Calculated properties

formula  space group  method  lowest ω_opt(Γ) (< 0 if imaginary) [cm-1]
NiBiIn4  P4/mmm  PET-OMat-S (machine-learned potential)  43.15